First-principles data

Q: What does optB88-vdW give for a sheet of NaH3O2 (space group Pbca) (1 layer)?
A: The ionisation energy is 5.99 eV.

Task: estimate the LDA result for the (010) surface of Mg2Pb2Se3Te (space group P1) (10.4 Å film) (remark: doubtful: the cell's symmetry or starting geometry may have kept it from a lower structure).
Answer: ionisation energy 4.99 eV

Q: What does r2SCAN+D3(BJ) give for the (11-20) face of SrAlSiH (space group No. 156) (4.2 Å thick film)?
A: The ionisation energy is 3.79 eV.

Task: estimate the r2SCAN+D4 result for the (100) face of ordered Hg0.6Zn0.4Te (space group No. 44) (4.5 Å thick film).
Answer: ionisation energy 5.36 eV

Q: What does LDA give for the (11-20) face of Pb4CdSTe4 (space group No. 166) (8.8 Å thick film)?
A: The ionisation energy is 4.90 eV.

Task: estimate the vdW-DF2 result for a sheet of MgMn2Cl6 (space group C2/m) (1 layer) (remark: not the ground state).
Answer: ionisation energy 6.98 eV

Task: estimate the r2SCAN result for the (001) face of RbMnO4 (rubidium permanganate) (space group No. 62) (3.8 Å thick film).
Answer: ionisation energy 7.64 eV

Task: estimate the PBEsol result for a slab model of the (100) surface of ordered Hg0.5Zn0.5Se (~11 Å thick ({10-10} of the parent hexagonal lattice)).
Answer: ionisation energy 5.48 eV

Q: What does r2SCAN+D3(BJ) give for the (100) face of Ba2YO3F (space group No. 129) (6.5 Å thick film)?
A: The ionisation energy is 3.61 eV.

Q: What does LDA give for the (10-10) surface of ScAgSe2 (space group P-3m1) (13.4 Å film)?
A: The ionisation energy is 5.65 eV.

Q: What does HISS give for a (100) film of SrTeO4 (about 8 Å thick, with Se for the outermost O)?
A: The ionisation energy is 6.80 eV.

Task: estimate the WC result for the (100) face of Pb4SnSe2Te3 (space group No. 107) (4.4 Å thick film).
Answer: ionisation energy 4.65 eV

Task: estimate the PBEsol+D3(BJ) result for the (11-20) face of ordered Ba0.5Sr0.5Te (space group No. 160) (11.7 Å thick film).
Answer: ionisation energy 3.89 eV

Q: What does LDA give for the (010) face of AgHg2InS4 (space group No. 8) (8.2 Å thick film)?
A: The ionisation energy is 5.74 eV.

Q: What does sX-LDA give for the (100) face of Cd2HgTe3 (space group No. 31) (9.2 Å thick film)?
A: The ionisation energy is 5.73 eV.

Q: What does PBEsol give for the (010) face of Ga2AlAsSe3 (space group No. 8) (7.7 Å thick film) (remark: doubtful: the cells may differ in a second way, such as a distortion that only some of them made, so their differences needn't come from the stated change)?
A: The ionisation energy is 5.94 eV.

Task: estimate the HISS+SOC result for a 2D slab of UO2F2 (uranium difluoride dioxide) (space group No. 166) (3-layer).
Answer: ionisation energy 11.01 eV

Q: What does HSEsol give for the (101) surface of Ti4CoBi2 (space group I4/mcm) (4.4 Å film)?
A: The ionisation energy is 4.36 eV.

Task: estimate the MS-B86bl result for the (100) surface of ZnGeO3 (space group Pnma) (10.1 Å film).
Answer: ionisation energy 6.49 eV

Q: What does MVS give for the (100) face of In2GaP2As (space group No. 119) (6.1 Å thick film)?
A: The ionisation energy is 5.49 eV.

Q: What does HLE17 give for the (101) face of ScCuOS (space group No. 129) (13.2 Å thick film) (remark: doubtful: the cells may differ in a second way, such as a distortion that only some of them made, so their differences needn't come from the stated change)?
A: The ionisation energy is 5.93 eV.

Q: What does r2SCAN+D3(BJ) give for a 2D slab of α-anhydrous magnesium chloride (1-layer-thick film)?
A: The ionisation energy is 8.62 eV.

Q: What does HSE06 give for the (010) surface of Ta2NiGe (space group P21/m) (5.4 Å film)?
A: The ionisation energy is 4.35 eV.

Task: estimate the HSE06 result for the (101) face of scheelite-type lutetium lithium fluoride (9.2 Å thick film).
Answer: ionisation energy 9.64 eV

Task: estimate the PBEsol result for the (110) face of YSc2InN4 (space group No. 74) (11.5 Å thick film).
Answer: ionisation energy 3.82 eV

Q: What does PBEsol give for the (010) surface of SrMgH4 (space group Cmc21) (6.6 Å film)?
A: The ionisation energy is 5.13 eV.

Q: What does PBEsol+D3(BJ) give for the (100) face of SrAu2SnS4 (space group No. 23) (9.7 Å thick film)?
A: The ionisation energy is 5.44 eV.

Task: estimate the r2SCAN result for the (001) face of CaV2O6 (calcium metavanadate) (space group No. 15) (11.1 Å thick film).
Answer: ionisation energy 7.10 eV

Task: estimate the PBEsol result for the (11-20) face of CdHg3ZnTe5 (space group No. 160) (9.1 Å thick film).
Answer: ionisation energy 5.02 eV

Task: estimate the HISS result for a 2D slab of Ga6Se5S (space group No. 8) (1-layer-thick film) (remark: doubtful).
Answer: ionisation energy 6.73 eV

Q: What does HSE03 give for the (100) surface of Cs2CaCl2I2 (space group I4/mmm) (13.5 Å film)?
A: The ionisation energy is 5.84 eV.

Task: estimate the r2SCAN result for the (100) face of CsNaPtAs2 (space group No. 63) (6.8 Å thick film).
Answer: ionisation energy 1.31 eV